Calculated properties

Q: What does HISS+SOC give for a film, in (010) orientation, of TaWMo2 (roughly 9 angstroms thick, using the ordered phase's crystallographic axes, outermost molybdenum atoms replaced by niobium)?
A: The vacuum work function is 4.91 eV.

Q: What does r2SCAN give for the (100) surface of WTi3C4 [I4/mmm] (10.7 Å film)?
A: The vacuum work function is 3.84 eV.

Task: estimate the HSEsol result for the (10-10) surface of Ti2GaC MAX phase [P63/mmc] (13.2 Å film).
Answer: vacuum work function 3.78 eV

Task: estimate the optB86b-vdW result for the BaPt4Al4 (101) surface [I4/m] (t_film = 8.2 Å).
Answer: vacuum work function 4.10 eV

Task: estimate the PBEsol result for the MnP-type VS (010) surface (t_film = 4.7 Å).
Answer: vacuum work function 4.44 eV

Q: What does r2SCAN+SOC give for the ZrAuIn (11-20) surface [P63mc] (t_film = 4.6 Å)?
A: The vacuum work function is 4.41 eV.

Q: What does optPBE-vdW give for the LaFeAl4 (001) surface [Pmma] (t_film = 20.7 Å)?
A: The vacuum work function is 3.24 eV.

Task: estimate the HSE06 result for the Nb2TiC3 (010) surface [C2/m] (t_film = 14.0 Å).
Answer: vacuum work function 3.72 eV

Q: What does PBEsol give for a neutral Cd vacancy (Vac_Cd) in a sheet of VCdI4 (calculated in a cell of 36 atoms)?
A: The vacuum work function is 4.96 eV.

Q: What does v2-sregTM give for the CaCo2SiP (100) surface [I4mm] (t_film = 5.7 Å)?
A: The vacuum work function is 3.97 eV.

Task: estimate the r2SCAN+rVV10 result for a free-standing 2D crystal of RhNi3Se8 [P-3m1] (2 monolayers).
Answer: vacuum work function 5.49 eV

Task: estimate the HSE06 result for the (110) surface of Heusler TiPd2Sn [Fm-3m] (4.5 Å film).
Answer: vacuum work function 4.15 eV

Q: What does LDA give for the (001) surface of NpAs [Fm-3m] (11.4 Å film)?
A: The vacuum work function is 3.99 eV.

Task: estimate the BEEF-vdW result for the FeCo2Ni (110) surface [P4mm] (t_film = 3.5 Å).
Answer: vacuum work function 4.82 eV

Q: What does r2SCAN+D3(BJ) give for a free-standing 2D crystal of Hf3TaS2Se6 [P2/m] (2 monolayers)?
A: The vacuum work function is 5.04 eV.

Task: estimate the HSE06 result for the V7Co6 (10-11) surface [R-3m] (t_film = 8.0 Å).
Answer: vacuum work function 4.22 eV

Q: What does HISS give for the Ba4Mg3Ag (110) surface [P4/mmm] (t_film = 11.9 Å)?
A: The vacuum work function is 2.42 eV.

Task: estimate the optPBE-vdW result for the Ce2AuP2O (110) surface [C2/m] (t_film = 3.9 Å).
Answer: vacuum work function 3.38 eV

Task: estimate the PBEsol+SOC result for a film, in (001) orientation, of Fe2Pd6Ag (roughly 8 angstroms thick, using the ordered phase's crystallographic axes, outermost iron atoms replaced by nickel).
Answer: vacuum work function 4.85 eV

Q: What does HSE06 give for the (110) surface of Y2ZnIn [Fm-3m] (12.8 Å film)?
A: The vacuum work function is 3.75 eV.

Task: estimate the r2SCAN result for the BaNi2Si (11-20) surface [R-3m] (t_film = 12.0 Å).
Answer: vacuum work function 2.67 eV

Task: estimate the HSE06 result for the (11-20) surface of InAuCuBi [P3m1] (4.3 Å film).
Answer: vacuum work function 4.54 eV

Q: What does PBEsol give for the (001) surface of Y5NiSe4 [I4/m] (11.4 Å film)?
A: The vacuum work function is 3.10 eV.

Task: estimate the r2SCAN+SOC result for the (10-10) surface of Zr3Ti3Ge2Si [P-62m] (18.2 Å film).
Answer: vacuum work function 3.53 eV